DFT results

We ran r²SCAN on Ga2 La3 Ni4 (C2/m) and found that its density of states N(E) averaged over approximately EF ± 0.2 eV is 0.748 states/eV per atom.

We ran HSE06 on the (010) surface plane of Co3 Fe1 Pd3 (Imm2) (8.9-Å-thick slab) and found that its density of states N(E) averaged over approximately EF ± 0.2 eV is 0.315 states/eV per atom, its near-EF spin polarization is -30.62 % and its maximum atom-resolved spin moment is 3.495 μB.

We ran r²SCAN on the (100) surface plane of Al1 La1 Pt1 Si2 (I4mm) (8.7-Å-thick slab) and found that its density of states N(E) averaged over approximately EF ± 0.2 eV is 0.394 states/eV per atom.

We ran v2-sregTM on a (10-10)-oriented slab of Ir1 La3 Ni2 Zn3 (thickness t ≈ 12 Å (ordered-cell indices)) and found that its density of states N(E) averaged over approximately EF ± 0.2 eV is 0.733 states/eV per atom.

When the (001) surface of TaRh (P2/m) (18.1 Å film) is calculated with PBEsol, the density of states N(E) averaged over approximately EF ± 0.2 eV is 0.988 states/eV per atom.

We ran r²SCAN on the (010) surface plane of Al2 Mg1 Pd1 Pt2 Zr3 (Amm2) (12.4-Å-thick slab) and found that its density of states N(E) averaged over approximately EF ± 0.2 eV is 0.680 states/eV per atom.

We ran HSE06 on the (010) surface plane of Co1 Si1 Zr1 (Pnma) (5.7-Å-thick slab) and found that its density of states N(E) averaged over approximately EF ± 0.2 eV is 0.415 states/eV per atom.

When O1 Zr3 (P6_322) is calculated with PBEsol, the density of states N(E) averaged over approximately EF ± 0.2 eV is 0.706 states/eV per atom.

We ran PBEsol on the (010) surface plane of La3 Ni1 Si3 (Imm2) (6.5-Å-thick slab) and found that its density of states N(E) averaged over approximately EF ± 0.2 eV is 1.197 states/eV per atom.

We ran r²SCAN on the (10-10) surface of Ba2In6Sn (P-3m1) (11.7 Å film) (remark: doubtful) and found that its density of states N(E) averaged over approximately EF ± 0.2 eV is 0.490 states/eV per atom.

When a sheet of VSe2 (P-6m2) (3 layers) is calculated with optB88-vdW, the density of states N(E) averaged over approximately EF ± 0.2 eV is 0.351 states/eV per atom, the near-EF spin polarization is -61.93 % and the maximum atom-resolved spin moment is 1.006 μB.

We ran r²SCAN on a (100)-oriented slab of Co1 Ir4 Ru4 (film thickness ~8 Å, plane indexed on the ordered lattice, Rh replacing the outermost Ir atoms) and found that its density of states N(E) averaged over approximately EF ± 0.2 eV is 1.145 states/eV per atom, its near-EF spin polarization is -13.67 % and its maximum atom-resolved spin moment is 1.876 μB.

When the (11-20) surface of Hf2Ni3CuAl2 (P3m1) (10.2 Å film) is calculated with LDA, the density of states N(E) averaged over approximately EF ± 0.2 eV is 0.727 states/eV per atom.

When the (100) surface plane of C2 Nb1 Si1 (Pmn2_1) (4.8-Å-thick slab) is calculated with MVS, the density of states N(E) averaged over approximately EF ± 0.2 eV is 0.197 states/eV per atom.

When the (100) surface plane of Ni5 O8 (C2/m) (13.5-Å-thick slab) is calculated with PBEsol (remark: not the ground state), the density of states N(E) averaged over approximately EF ± 0.2 eV is 0.359 states/eV per atom, the near-EF spin polarization is -43.32 % and the maximum atom-resolved spin moment is 1.153 μB.

We ran PBEsol on the (11-20) surface of LiMnIrO6 (P312) (7.5 Å film) and found that its density of states N(E) averaged over approximately EF ± 0.2 eV is 0.383 states/eV per atom, its near-EF spin polarization is 77.70 % and its maximum atom-resolved spin moment is 2.223 μB.

We ran PBEsol on the (001) surface plane of In1 Ni8 Sn2 (Immm) (10.9-Å-thick slab) and found that its density of states N(E) averaged over approximately EF ± 0.2 eV is 1.012 states/eV per atom.

We ran r²SCAN on a (010)-oriented slab of As3 Fe2 Ti4 (approximately 11 Å in thickness, {10-10}-oriented with respect to the parent hexagonal axes) and found that its density of states N(E) averaged over approximately EF ± 0.2 eV is 0.580 states/eV per atom, its near-EF spin polarization is -17.32 % and its maximum atom-resolved spin moment is 2.748 μB.

When the (010) surface of Mg3PdAu (Cmcm) (7.9 Å film) is calculated with TM (remark: doubtful), the density of states N(E) averaged over approximately EF ± 0.2 eV is 0.298 states/eV per atom.

We ran PBEsol on a (110) film of Mg4AgIn5 (about 9 Å thick, with Ga for the outermost In) and found that its density of states N(E) averaged over approximately EF ± 0.2 eV is 0.535 states/eV per atom.

We ran PBEsol on Al3 Co1 Ni1 Rh1 (P3m1) and found that its density of states N(E) averaged over approximately EF ± 0.2 eV is 0.619 states/eV per atom, its near-EF spin polarization is -3.38 % and its maximum atom-resolved spin moment is 0.389 μB.

We ran optB86b-vdW on the (100) surface plane of Pt1 Rh2 Ru1 (I4/mmm) (7.6-Å-thick slab) and found that its density of states N(E) averaged over approximately EF ± 0.2 eV is 1.726 states/eV per atom.

When the (100) surface plane of La1 Mg2 Zn2 (I4/mmm) (6.5-Å-thick slab) is calculated with HSE12, the density of states N(E) averaged over approximately EF ± 0.2 eV is 0.551 states/eV per atom.

We ran WC on a (001)-oriented slab of Al1 Cu1 V1 (≈8-Å-thick layer) and found that its density of states N(E) averaged over approximately EF ± 0.2 eV is 0.591 states/eV per atom.